{"compound": "freestanding Hf0.5Zr0.5O2 membrane with (100) faces and 6 cation layers, derived from the monoclinic P21/c polymorph", "system": "Hf and Zr ordered on alternate planes, 1 peroxide-forming O added to each side of the 27 Å² slab cell", "method": "one-shot HSE06 on r²SCAN+rVV10 orbitals and geometries", "remark": "not checked against measurements; the k-mesh can miss a band edge", "E_EA from the bulk CB edge on the high-vacuum-level side of the film [eV]": 4.16, "depth of the bulk conduction band minimum below vacuum on the lower-vacuum-level side [eV]": 3.23}